Calculated properties

Within HSE06 ΔSCF on r²SCAN+rVV10 geometries, a surface O atom (bonded to Si, and to Si of the adsorbate; 0.4 Å below the adsorbate-free surface's top heavy atom) beside the adsorbed product of the step O-SiH2(NEt2)* → O-SiH2(NHEt)* + CH2=CH2 (earlier: SiH2(NEt2)2 binds at O-H and loses NEt2 as HNEt2) on amorphous SiO2 with 4.1 OH per nm² (coverage 0.69 per nm²) (remark: its lab check passed, but had no case like this; one small patch, and a learned potential made the glass; the surface is metastable, as it has a lower form; the product may have lower forms) is found to have an E_B(O 1s) (adsorbate-free surface E_vac = 0, calibrated to one experimental line) of 538.07 eV and a binding energy offset of the oxygen 1s photoemission peak from the substrate's own peak of -0.10 eV. Within r²SCAN-D4/SMD//B3LYP-D4, the rupture of the Si–N linkage upon HF2⁻ attack on SiF3–NHSiH3 (a molecular model of silicon nitride) in aqueous media (plus 6 explicit H2O, etchant conc. 1 M, proceeding associatively) (remark: this method missed its lab check; in ωB97M-V/SMD it lies below a neighboring minimum, so is no barrier from that side; the vibrations don't confirm a saddle) is found to have a ΔG of TS1 for Si-O bond formation at 25 °C with respect to the separate reactants of 35.8 kJ mol⁻¹. A substitutional In dopant paired with a substitutional Te dopant in diamond cubic silicon [Fd-3m] (spin state with total moment 0 μB for defect charge +1 and 1 μB for defect charge 0) was studied in DD-r²SCAN (remark: depends on the cell's size; such barriers missed their lab check, and real ones can be far lower), where its electron capture barrier from Marcus theory (initial charge state +1) equals 0.06 eV. The etch step (*Ge)2(*GeH)SiF + HF(g) + H2O(g) → (*Ge)(*GeH)SiF2 + *GeH + H2O(g) (HF breaking the Si-Ge back bond, with H2O as the proton's relay) on (100)-oriented Si0.5Ge0.5 with a 2×1 surface whose dimer atoms each carry one H (reacting Si: initial d(Si-F) = 1.61 Å, d(Si-Ge) = 2.38, 2.39, 2.45 Å, 2.39 Å bond broken, 1.22 nm² supercell) was studied in RPBE//r²SCAN+rVV10 (remark: r2SCAN+rVV10 missed its lab check on barriers; a higher saddle may lie on the way; one random arrangement of the alloy; the saddle covers only a later part of the step), where its activation barrier relative to the adsorbed reactants equals 1.07 eV and its TS energy relative to isolated reactants equals 1.00 eV. Within rev-vdW-DF2 on r²SCAN+rVV10 geometries, the reaction P-O + CH3OH → P-OCH3 + H-O of one molecule with one P-O bond in P2O5-SiO2 glass with an atomic ratio Si:P of 8:1 (model composition Si32P4O74) (a single 1.59 Å bond, picked for its low product energy, between the attacked P (bound to 4 O) and the leaving O (bound to 2 P, bond angle 132°)) (remark: the same calculation in r2SCAN+rVV10 missed its lab check on reaction energies; the glass is a bond-switching model) is found to have a ΔE_r with respect to the isolated gas molecule and the empty glass host (exothermic if < 0) of -0.74 eV. Within DFT-r2SCAN, a Zn atom (bonded to 4 O; 2.57 Å from the defect) at interstitial H (charge +1; as a hydroxyl; nearest metals Ga at 2.4 Å, Zn at 2.4 Å, Zn at 2.6 Å, In at 2.6 Å and In at 2.7 Å) in amorphous In-Ga-Zn oxide (In:Ga:Zn = 3:2:1) (remark: not checked against measurements; a learned potential made the glass; without the cell's charged background, about 0.2 eV higher per unit of positive charge; with the core hole its sign may differ) is found to have an initial-state contribution to the Zn 1s binding energy shift from the average over Zn atoms in the defect-free film of 0.41 eV and a change in the atom's initial-state Zn 1s binding energy on introducing the defect of 0.04 eV. Within r²SCAN+rVV10, hydroxylated bixbyite Y2O3(111), with 3.1 bridging OH per nm², after adsorbing 1.0 HCl per nm² (1.94 nm² cell) (remark: a rebuilt layer, which a real surface needn't reach; from a provisional projection) is found to have a H-O ICOHP (avg.), added H attached to 1 O of -9.35 eV and an ICOBI_avg (H–O) for added H with 1 H–O bonds of 0.82. Within binary-encounter-Bethe (BEB) theory on G0W0 levels//ωB97X-D3(BJ), gaseous SnH3(NHtBu) (name: (tert-butylamido)trihydridotin) (remark: not checked against measurements) is found to have a Maxwellian electron-impact ionization rate coefficient at T_e = 2 eV of 5e-16 m³/s, a Maxwellian electron-impact ionization rate coefficient at T_e = 3 eV of 4.1e-15 m³/s, a Maxwellian electron-impact ionization rate coefficient at T_e = 5 eV of 2.7e-14 m³/s and a Maxwellian electron-impact ionization rate coefficient at T_e = 10 eV of 1.4e-13 m³/s. HF adsorbed on Rh(100) was studied in rev-vdW-DF2 (remark: this method missed its lab check), where its adsorption energy E_ads (negative = bound) equals -0.21 eV. Co on Si's site in 3C-SiC [F-43m] (3C polytype, charge -1, spin 2, about D2d symmetry, nucleus: Co with 4 C at 1.99 Å, part of the defect and with the most spin) was studied in PBEsol on HSE06 geometries (remark: transition-metal guests' couplings missed their lab check; not a gapped ground state in this method; the orbital term is left out, and may be large), where its isotropic HFC a_iso for cobalt-59 equals -55.5 MHz and its anisotropic ⁵⁹Co hyperfine parameter b (A∥ = a + 2b) equals 7.95 MHz. Within CCSD(T)//ωB97X-D3(BJ), the gas-phase dissociative ionization e⁻ + AlMe2(StBu) → AlMe(StBu) + CH3⁺ + 2 e⁻ (remark: not checked against measurements) is found to have a thermochemical reaction threshold ΔE(0 K) of 13.30 eV. Within HSE06 on r²SCAN geometries, a Zn atom (bonded to 4 O; 2.93 Å from the defect) at interstitial H (charge +1; as a hydroxyl; nearest metals Zn at 2.2 Å, Zn at 2.4 Å, Zn at 2.6 Å, Zn at 2.7 Å and In at 2.8 Å) in amorphous In-Zn oxide (In:Zn = 1:5) (remark: such values missed their lab check; a learned potential made the glass) is found to have a C_Q(⁶⁷Zn) of 20.8 MHz. Within r²SCAN ΔSCF on r²SCAN+rVV10 geometries, a C atom (in C9H15Pt; bonded to 3 H and Pt; 5.1 Å above the adsorbate-free surface's top heavy atom) of the adsorbed product of the step Pt(MeCp)Me3 → C9H15Pt* + H* (Pt(MeCp)Me3 dissociates at a C-H bond of the ring's methyl) on (2×2)-O_fcc/Pt(111) at θ_O = 0.25 (0.94 nm⁻² coverage) (remark: not checked against measurements; the program warned about the relaxation's electronic state; the product may have lower forms; a charge-transfer final state, so the main line may lie higher) is found to have a C 1s binding energy plus the adsorbate-free surface's work function, minus the 1s binding energy of C bonded to 3 H and Pt in gas-phase Pt(MeCp)Me3 of 0.43 eV and a final-state (screening) part of the C 1s shift (relative to C bonded to 3 H and Pt in gaseous Pt(MeCp)Me3, after adding the adsorbate-free surface's work function) of -2.07 eV. A F dopant on a Se site in cristobalite-like germanium diselenide [I-42d] was studied in r²SCAN+rVV10, where its net atomic charge of F from Bader analysis, defect charge state -3 equals -0.76 e. SiMe4 adsorbed on bare hexagonal La2O3(0001) (undissociated, 0.83 molecules/nm²) was studied in r²SCAN+rVV10 (remark: not checked against measurements), where its adsorption energy (negative if bound) equals -0.48 eV. Within r²SCAN+rVV10//rev-vdW-DF2, the reaction AlClI2* → AlI2* + Cl* on Al/Co-terminated CoAl(110) precovered with 6.6 Cl per nm² (0.91 nm² of surface per periodic cell) (remark: the same calculation in rev-vdW-DF2 missed its lab check on clean surfaces' barriers; the energy of spin polarization is rev-vdW-DF2's; the layer rearranges into a higher form than its reference, and a lower one may exist; the program warned about an electronic state; no saddle was found on the path; the slab's lower magnetic state isn't used) is found to have a maximum energy along the proposed reaction path, relative to the adsorbed reactant of 0.62 eV. An O atom (bonded to 2 In and 1 Ga; 2.72 Å from the defect) at interstitial H (charge -1; as a hydroxyl; nearest metals In at 2.3 Å, In at 2.5 Å, Zn at 2.5 Å, Zn at 2.6 Å and Zn at 2.7 Å) in amorphous In-Ga-Zn oxide (In:Ga:Zn = 2:1:3) was studied in DFT-r2SCAN (remark: not checked against measurements; a learned potential made the glass; metals trap two of the electrons, and in HSE06 such forms are almost never as stable as charge +1; without the cell's charged background, about 0.2 eV higher per unit of positive charge; with the core hole its sign may differ), where its initial-state contribution to the O 1s binding energy shift from the average over O atoms in the defect-free film equals -0.14 eV and its change in the atom's initial-state O 1s binding energy on introducing the defect equals -0.19 eV. Within ωB97M-V/SMD//B3LYP-D4, the first transition state in the aqueous cleavage of the Ga-N bond of Ga(OH)2(H2O)-NHGa(OH)2(H2O) (a cluster model of GaN) by HF2⁻ with NH4⁺ (3 further explicit waters, etchant at 1 mol/L, its parts already together, a path on which the metal first binds the new group; at this point: Ga-F forms) is found to have a WBI(Ga–F, forming) of 0.15. A F dopant on an O site paired with a Ti dopant on a Hf site in ordered Hf0.5Zr0.5O2 [Pc] (ordered alloy, lowest-energy configuration for each charge state) was studied in DFT-HSE06 (remark: the supercell may bias an open shell's anisotropy; not checked against measurements), where its hydrostatic strain-induced shift in formation energy for charge state q = 0 at ΔV/V = -1.5% equals -27 meV, its hydrostatic strain-induced shift in formation energy for charge state q = 0 at ΔV/V = +1.5% equals 13 meV, its formation energy at -2% (001) biaxial strain relative to the unstrained crystal, q = 0 equals -106 meV, its formation energy at +2% (001) biaxial strain relative to the unstrained crystal, q = 0 equals 4 meV, its formation energy change ΔE_form of the defect in charge state 0 (uniaxial stress ∥ [100], -1% strain) equals -14 meV and its formation energy change ΔE_form of the defect in charge state 0 (uniaxial stress ∥ [100], +1% strain) equals 5 meV. Within DFT-r2SCAN, an O atom (bonded to 1 In and 2 Ga; 1.97 Å from the defect) at interstitial H (charge +1; as a hydroxyl; nearest metals Zn at 2.5 Å, Zn at 2.5 Å, Ga at 2.5 Å, In at 2.7 Å and In at 3.2 Å) in amorphous In-Ga-Zn oxide (In:Ga:Zn = 2:1:2) (remark: such values missed their lab check; a learned potential made the glass) is found to have a NQCC C_Q for ¹⁷O of 3.57 MHz and an electric-field-gradient (EFG) asymmetry η of 0.68. Within RPBE//rev-vdW-DF2, the reaction Ir(EtCp)(chd)* + O* → Ir(EtCp)* + cyclo[CH(O)CHCH2CH2CHCH]* on Ir(100) (chd: 1,3-cyclohexadiene) (remark: an adsorbed state has a lower form, perhaps behind a barrier; the path may rise further; only an estimate, as no saddle converged) is found to have an activation energy relative to the separately adsorbed reactants of 2.06 eV. A Te dopant on an As site paired with a vacant Al site in cubic aluminum arsenide (minimum-energy configuration at every charge state) was studied in DD-r²SCAN (remark: not checked against measurements), where its (-/2-) charge transition level above the VBM equals 1.20 eV, its pressure coefficient of the (-1/-2) transition level relative to the valence band maximum equals -7 meV/GPa and its pressure derivative of the (-1/-2) level depth below the conduction-band minimum equals -11 meV/GPa. Within harmonic transition-state theory on r²SCAN+rVV10//rev-vdW-DF2, CoH(PF3)4(ads) → Co(PF3)4(ads) + H(ads) on CoSi2(110) with mixed Co/Si termination (remark: the same calculation in rev-vdW-DF2 missed its lab check on barriers) is found to have a log10 of the forward rate constant in s⁻¹ at 200 °C of 7.5, a log10 of the forward rate constant in s⁻¹ at 300 °C of 8.5, a log10 of the forward rate constant in s⁻¹ at 400 °C of 9.2, a log10 of the reverse rate constant in s⁻¹ at 300 °C, per site at unit coverages of 10.8 and a log10 of the reactive sticking coefficient at 300 °C of -3.9. Within DFT-r2SCAN, a Si dangling bond (backed by two Si and one Ge, a centre of the Pb family) near the interface of SiO2 on Si0.5Ge0.5(001) strained to Si (0.9 Å into the Si0.5Ge0.5 from interface 1, total charge +1, reaction: Si-H → bare Si + H in a nearby bond) (remark: one path at one site in one model; the products have a lower arrangement; the same calculation in HSE06 missed its lab check) is found to have a FS energy w.r.t. neutral passivated site + h⁺ at E_VBM(Si0.5Ge0.5) of 2.19 eV.